compound, symmetry, case, method, remark, result
fluorinated rutile SnO2(110) surface with F coverage of 9.3 nm⁻², -, "ligand transfer F* + SiHCl(CH3)2 → Cl* + SiHF(CH3)2, which hands Cl to a top Sn atom (originally bonded to 5 O and 1 F), A = 1.29 nm² per surface cell", transition-state theory on r²SCAN+rVV10, this method missed its lab check on barriers; a lower path may exist; sensitive to the slab's thickness, "common logarithm of the reaction frequency per free site in s⁻¹ at 150 °C, gas supplied at 1 Torr -7.6; common logarithm of the reaction frequency per free site in s⁻¹ at 250 °C, gas supplied at 1 Torr -6.1; common logarithm of the reaction frequency per free site in s⁻¹ at 350 °C, gas supplied at 1 Torr -5.0; log10 k_ads→TS (s⁻¹) at 150 °C, adsorbed state as reactant -1.3; log10 k_ads→TS (s⁻¹) at 250 °C, adsorbed state as reactant 1.2; log10 k_ads→TS (s⁻¹) at 350 °C, adsorbed state as reactant 2.9"
the aqueous cleavage of the Si-N bond of Si(NHSiH3)(OH)2-NHSiH3 (a cluster model of silicon nitride) by HO2⁻ (keeping its O-O bond), -, "3 further explicit waters, etchant at 1 mol/L, associative path", PBE0-D3(BJ)/SMD//B3LYP-D4, this method missed its lab check, "ΔG(separated reactants → reactant complex) at 25 °C -13.1 kJ/mol; G(TS1) − G(separated reactants) for Si–O formation at 25 °C 34.0 kJ/mol; Gibbs free energy at 25 °C of adduct intermediate Int1 referenced to the infinitely separated reactants 17.5 kJ/mol; Gibbs free energy of the second transition state (H transfer) relative to the separated reactants at 25 °C 48.1 kJ/mol; ΔG of the second intermediate vs. separated reactants (adduct, 25 °C) 30.0 kJ/mol; Gibbs free energy of TS3 (Si-N bond cleavage) relative to the separated reactants at 25 °C 33.2 kJ/mol"
amorphous In2O3, -, "In atom (bonded to 5 O; 3.90 Å from the defect) at interstitial H (charge +1; as a hydroxyl; nearest metals In at 2.4 Å, In at 2.4 Å, In at 2.5 Å, In at 2.7 Å and In at 3.5 Å)", r²SCAN, "such values missed their lab check, which had only other elements; a learned potential made the glass; the structure isn't a minimum in HSE06", ¹¹⁵In nuclear quadrupole coupling constant (C_Q) 194 MHz; electric-field-gradient (EFG) asymmetry η 0.57
in-plane Ge diffusion at the Cu(111)/TiN(111) coincidence interface (Ti-terminated TiN), -, "commensurate 4:3 interface supercell, rotated 30°, TiN strained -2.4%/-2.4%", GGA-PBEsol, the same calculation in r2SCAN missed its lab check; an idealized interface, energy of substitutional Ge relative to the lowest-energy Ge configuration there 0.00 eV; energy of the Ge_Cu–V_Cu pair relative to the most stable Ge state there 0.75 eV; ΔE of the Ge interstitial or interstitialcy vs. the most stable Ge configuration there 0.97 eV
Mg substituting for W at the (211) twin boundary in C11b WSi2, -, one solute atom per 0.85 nm², RPBE, not checked against measurements, "Rice-Wang change in cleavage work per impurity atom (negative when embrittling), impurity at its minimum-energy site on either cleaved surface -1.88 eV"
Ga substituting for Ag at the Σ9 (221)[1-10] symmetric tilt grain boundary in fcc Ag, -, "one Ga atom per 0.51 nm² of boundary, pulled along its normal at 0 K with the lateral lattice held, 80-site bicrystal 5.8 Å across at its narrowest with boundaries 14 Å apart, strain counted from the clean bicrystal's length, tension positive", r²SCAN, "not fully relaxed; a rearranged structure's, as it has already given way in part", normal stress under 18% tensile strain 5.4 GPa
otherwise H-covered 3C-SiC(001)-2×1, -, "reaction SiH3* → SiH2* + H* (decomposition of an adsorbed fragment; the group's H moves to a surface Si atom that is bonded to its site) at the two atoms of one dimer (Si-SiH3 and bare Si), 1.52 nm² cell", ωB97M-V//r²SCAN+rVV10, not checked against measurements, reaction energy ΔE 0.03 eV
bare GaN(10-10), -, "ordered monolayer of the thiol C11H25NS (R-SH → RS* + H*, R = 11-aminoundecyl, H* on a surface anion), 4.06 molecules per nm², 2 per cell", BEEF-vdW on rev-vdW-DF2 geometries, not checked against measurements, "ΔE_rxn per molecule (vs uncoated surface + gas, negative if favourable) -3.20 eV"
diffusion of Mo along the (11-24)[1-100] symmetric tilt GB in hcp Ru, -, -, GGA-PBEsol, the same calculation in r2SCAN missed its lab check, energy of substitutional Mo relative to the lowest-energy Mo configuration there 0.00 eV; energy of the Mo_Ru–V_Ru pair relative to the most stable Mo state there 1.07 eV; ΔE of the Mo interstitial or interstitialcy vs. the most stable Mo configuration there 1.34 eV
clean (10-10)-oriented AlN surface, -, "C atom (bonded to H, 2 C and N; one of 2 alike) of intact adsorbed SiH3(NiPr2), surface coverage 1.08 nm⁻²", r²SCAN+rVV10, "at best metastable, as a reacted form is lower", length of the C–H bond 1.09 Å; C–C bond length 1.52 Å; length of the C–N bond 1.53 Å; vertical distance above the highest heavy atom of the adsorbate-free surface 2.9 Å
individual V atom on the (100) surface of Cu, -, -, transition-state theory on RPBE with r²SCAN+rVV10's prefactor, "the same calculation in r2SCAN+rVV10 missed its lab check on barriers; the prefactor is assumed, and may be tenfold off", Γex per path for adatom exchange with a surface atom at 25 °C 2.8 s⁻¹; Γex per path for adatom exchange with a surface atom at 100 °C 750 s⁻¹; Γex per path for adatom exchange with a surface atom at 250 °C 430000 s⁻¹; Γex per path for adatom exchange with a surface atom at 400 °C 1.5e+07 s⁻¹
"aqueous conversion of [Zr(C2H5O2)(OH)(H2O)5]²⁺ (distorted capped octahedral, singlet, ligand bound by 1 alcohol O, protonated at alcohol O) to [Zr(C2H5O2)(OH)(H2O)4]²⁺ (octahedral, singlet, ligand bound by 1 alcohol O, protonated at alcohol O)", -, "balanced by liquid water; ligand, in any protonation state: ethylene glycol", ωB97M-V/SMD//B3LYP-D4 with no outer waters, not checked against measurements, standard ΔG at 25 °C -1.6 kJ/mol
reduced-density amorphous InGaZnO4 (ρ = 4.75 g cm⁻³), -, "Ga atom (neighbours O at 1.88, 1.90 and 1.92 Å; nearest metal Ga at 2.81 Å; 1.78 Å from the defect) with the most spin in its sphere at an O vacancy with two H 3.0 Å away (charge +1; as H2; the missing O was bonded to 1 Ga and 2 Zn; the metals nearest to the vacant site are Ga at 1.8 Å, Zn at 2.6 Å, Zn at 2.8 Å, In at 3.1 Å and Ga at 3.7 Å)", HSE06 on r²SCAN geometries, not checked against measurements; a learned potential made the glass; the structure isn't a minimum in HSE06; this method's Ga and In couplings were 30 to 70% too small in two measured radicals; the isotropic part lacks core polarization; this form is never the stable one in HSE06, isotropic average Tr(A)/3 of the ⁶⁹Ga hyperfine tensor 3034 MHz; ⁶⁹Ga hyperfine tensor principal component with the smallest absolute value 2958 MHz; ⁶⁹Ga hyperfine tensor eigenvalue of second-largest magnitude 2960 MHz; largest-magnitude principal value of the ⁶⁹Ga hyperfine tensor 3185 MHz
tetragonal Al3Ru2, I4/mmm, "freestanding (110) thin film (t = 0.65 nm), number of atomic layers: 3, T: 300 K, transport axis: [1-1-1]", RPBE on rescaled r²SCAN geometries, not checked against measurements, ballistic conductance per width G/W at -0.2 eV relative to the Fermi level 3.89 G₀/nm; ballistic conductance per width G/W at -0.1 eV relative to the Fermi level 4.33 G₀/nm; ballistic conductance per width G/W at +0.1 eV relative to the Fermi level 4.31 G₀/nm; ballistic conductance per width G/W at +0.2 eV relative to the Fermi level 4.31 G₀/nm
a-GaF3, -, "ligand transfer F* + Si(CH3)4 → CH3* + SiF(CH3)3, which hands CH3 to a top Ga atom (originally bonded to 5 F), A = 1.39 nm² per surface cell", RPBE//r²SCAN+rVV10, r2SCAN+rVV10 missed its lab check on barriers; one site of one small amorphous model, "activation energy from the adsorbed state 1.31 eV; relative energy of the transition state, with the separated reactants as zero 1.57 eV; reverse activation energy from the adsorbed products 1.21 eV"
Re single atom + V_S(top) in free-standing GaS monolayer, -, "as adsorbed, incident from above, supercell with 63 atoms in the sheet", r²SCAN+rVV10, -, energy of the highest occupied state referenced to the atom-side vacuum level -6.18 eV; energy of the lowest unoccupied state referenced to the atom-side vacuum level -4.24 eV